Simulation summary

Crystal, System, Method, Remark, Result
"aqueous GeH2(OH)-SiH3 + OH⁻ reaction (Ge–Si cleavage, SiGe cluster model)", "explicit solvation by 3 further H2O, 1 mol dm⁻³ etchant, by an associative mechanism", PBE0-D3(BJ)/SMD//B3LYP-D4, this method missed its lab check, "ΔG(separated reactants → reactant complex) at 25 °C 12.1 kJ/mol; free energy of TS1 (Ge–O formation with H transfer) relative to the isolated reactants at 25 °C 40.8 kJ/mol; ΔG of the first intermediate (adduct) vs. separated reactants at 25 °C 35.8 kJ/mol; G(TS2) − G(separated reactants) for the Ge–Si bond-breaking step at 25 °C 90.6 kJ/mol; relative Gibbs energy ΔG of INT2 (bond cleaved, incoming group bound to the central atom, 25 °C, separated reactants as zero) 73.6 kJ/mol; free energy of the third activated complex (H transfer) relative to the sum of the individual reactant free energies at 25 °C 81.2 kJ/mol"
A-type lanthana, "point defect Cu_{i}, chemical potentials referenced to the elemental phases", rev-vdW-DF2 with HSE06 band edges, a lower state may be missing; not checked against measurements, formation energy for EF in the middle of the band gap 2.74 eV; most stable charge state with the Fermi level at midgap 1 e
a-In2O3:H_i, "charge +1, H bonded to an O whose In neighbours lie at 2.14 and 2.25 Å, next O at 1.84 Å from the H", DFT-r2SCAN, a learned potential made the glass; this method's wavenumbers just missed their lab check, harmonic O–H stretch wavenumber 3260 cm-1; O-H bond length 0.989 Å; Bader atomic charge of H 0.61 e
the reactant complex of the gas-phase ligand exchange MoO2F2 + AlCl3 → MoO2ClF + AlCl2F, singlet, ωB97X-D3(BJ), -, r_Mo–F (bond cleaved in the reaction) 1.84 Å; bond order (Mayer) of the Mo–F bond broken on going from reactants to products 0.89; r_Al–Cl (bond cleaved in the reaction) 2.24 Å; bond order (Mayer) of the Al–Cl bond broken on going from reactants to products 0.68; d(Mo–Cl) for the bond formed by the reaction 2.56 Å; Mayer bond order of the new Mo–Cl bond made by the reaction 0.62